First-principles data

Task: estimate the r2SCAN+rVV10 result for a surface Ga atom (bonded to 3 As, and to S of the adsorbate; 0.6 Å below the adsorbate-free surface's top heavy atom) beside intact adsorbed H2S on clean In0.5Ga0.5As(110) surface (at a coverage of 0.69/nm²) (remark: the alloy is an ordered stand-in).
Answer: length of the shortest gallium–arsenic bond 2.46 Å, maximum Ga–As bond length 2.47 Å and length of the Ga-S bond to the adsorbed species 2.53 Å